Simulation summary

[r2SCAN+rVV10] methylated amorphous SiO2 (a model of SiOCH), with 2.8 Si-CH3 and 1.4 OH per nm², NH3 adsorbed on a full inhibitor layer of acetic acid (bound by AcOH + OH* → C2H3O2* + H2O; 0.7 per nm²), 1.45 nm² cell (remark: one patch of a glass that a learned potential made; the slab may have a lower form): change in the cell's dipole moment on adsorption (positive if its positive end points outward) = 0.19 e Å, zero-point correction to the adsorption energy = 0.15 eV, harmonic entropy of adsorption (250 °C, 1 bar) = -159 J/(mol K)
[r2SCAN+rVV10] amorphous HfO2 with 6.7×10¹⁴ OH/cm², MoO2Br2 adsorbed, simulation cell cross-section 1.19 nm² (remark: one patch of a glass that a learned potential made): change in the cell's dipole moment on adsorption (positive if its positive end points outward) = -0.63 e Å, zero-point correction to the adsorption energy = 0.04 eV, harmonic entropy of adsorption (250 °C, 1 bar) = -200 J/(mol K)
[r2SCAN+rVV10] non-crystalline Si3N4 with 4.3 surface NH2 and 4.3 surface NH per square nanometer, H2 adsorbed on a full inhibitor layer of 1,2,4-triazole (bound by triazole + NH2* → C2H2N3* + NH3; 3.4 per nm²), simulation cell cross-section 1.16 nm² (remark: one patch of a glass that a learned potential made; the slab has a lower form): change in the cell's dipole moment on adsorption (positive if its positive end points outward) = 0.01 e Å, zero-point correction to the adsorption energy = 0.08 eV, harmonic entropy of adsorption (250 °C, 1 bar) = -88 J/(mol K)
[r2SCAN+rVV10] bare a-Al2O3, methoxo(methyl)bis(methylcyclopentadienyl)hafnium adsorbed, simulation cell cross-section 1.11 nm² (remark: one patch of a glass that a learned potential made; the adsorbed molecule has a nearly broken bond): change in the cell's dipole moment on adsorption (positive if its positive end points outward) = 0.56 e Å, zero-point correction to the adsorption energy = 0.10 eV, harmonic entropy of adsorption (250 °C, 1 bar) = -249 J/(mol K)
[r2SCAN+rVV10] clean W(110) surface, W(CO)6 adsorbed, simulation cell cross-section 1.13 nm² (remark: the adsorbed molecule has a nearly broken bond): change in the cell's dipole moment on adsorption (positive if its positive end points outward) = -0.08 e Å, change in work function on adsorption = 0.13 eV, zero-point correction to the adsorption energy = -0.11 eV, harmonic entropy of adsorption (250 °C, 1 bar) = -231 J/(mol K)